formula  symmetry  case  method  remark  result
cubic RuAl  Pm$\bar{3}$m  Be diffusion by exchange with a vacancy, on Al's site, paired with a vacancy of Al, rich limits set by the pure elements or spontaneous vacancies, ignoring other compounds  RPBE on r²SCAN geometries  the same calculation in r2SCAN missed its lab check; an upper bound; the vacancy wasn't relaxed in its final electronic state; diffusion in real samples may be far faster  Ru-rich activation energy for diffusion via equilibrium vacancies 5.02 eV; Al-rich activation energy for diffusion via equilibrium vacancies 6.29 eV
a-Si:H with C_H = 10 at.% (simulation cell: H$_{12}$Si$_{108}$)  -  reaction Si-H + HCl → Si-Cl + H2 of one molecule with one Si-H bond, at one 1.49 Å bond picked for a low transition state, with the attacked Si bonded to H at 1.49, Si at 2.40, Si at 2.44 and Si at 2.47 Å, and the leaving H to 1 Si  r²SCAN+rVV10  this method missed its lab check on reaction energies; a learned potential made the glass; some cells of the glass have a lower form  E$_{products}$ − E$_{reactants}$ (free molecule and empty glass as reactants, byproduct removed to the gas phase) -0.63 eV
Ir  Fm-3m  cleavage through a sheet of Y on Ir sites in the (111) plane, 3.91 Y per nm² or 1 per 4 primitive cells of the plane, neutral cell, cut between atomic planes 2.22 Å apart  r2SCAN  not checked against measurements  change in rigid work of separation per Y atom relative to the pure crystal -0.64 eV; σ$_{max}$ of the rigid traction–separation curve 36.4 GPa; relative shift of the maximum traction from the pure-crystal value -14.2 %
As_Si at the (211) twin boundary in C11b MoSi$_{2}$  -  substituting for Si 2.5 Å from the boundary plane, one solute atom per 0.85 nm²  r2SCAN  not checked against measurements  energy of the segregated solute minus that of the solute on a substitutional site in bulk MoSi$_{2}$ -0.12 eV
tetragonal (P42/nmc) HfO2 with Sc on 3.12% of the cation sites and P on 3.12% of the cation sites  -  stress-free, one quasi-random Hf30ScPO64 cell  HSE06  not checked against measurements; the tetragonal cell is distorted, and is tetragonal only on average; the cell is held, and may deform if free  one third of the trace of the optical dielectric tensor 4.38
α-cristobalite SiO$_{2}$(101) with a single-silanol density of 4.9 nm⁻²  -  band of the Sn-O stretch of OH bonded to Hf and Sn (one mode per cell) at the reacting site after the step Sn-O-H* + HfCl4 → Sn-O-HfCl3* + HCl (earlier: SnCl4 binds at O-H and loses Cl as HCl, then H2O replaces the grafted group's Cl with OH, releasing HCl (three times)), 1.6 nm² cell  r²SCAN+rVV10  the product may have lower forms  d$_{avg}$ of the bonds involved in the stretching mode 2.081 Å; longitudinal Cartesian force constant between the bonded atoms 9.1 eV/Å²
antiparallel-stacked AlS bilayer (GaSe structure) in AbbA/CbbC stacking  -  sites lettered from the bottom, anions in capitals  rev-vdW-DF2 with spin-orbit coupling  not checked against measurements  VB maximum position w.r.t. the vacuum above the slab (at 0.27 of the Γ→K segment) -6.201 eV; VBM weight on layer 1 from the bottom 50 %; VBM weight on layer 2 from the bottom 50 %; energy of the conduction band bottom at 0.96 of the Γ-to-M distance, measured from the vacuum level above -4.332 eV; fraction of the CBM state localized on layer 1 from the bottom 50 %; fraction of the CBM state localized on layer 2 from the bottom 50 %
OOH on O-precovered Ru(0001) (11.8 O/nm²)  -  1.02 nm² cell  rev-vdW-DF2  this method missed its lab check on clean surfaces; an adsorbed state may be short-lived; a bond is so stretched that an adsorbate may be little more than its pieces; includes a transfer of charge that depends on the cell, and is probably overstated  adsorption energy relative to that on the clean surface (positive = destabilized) 0.77 eV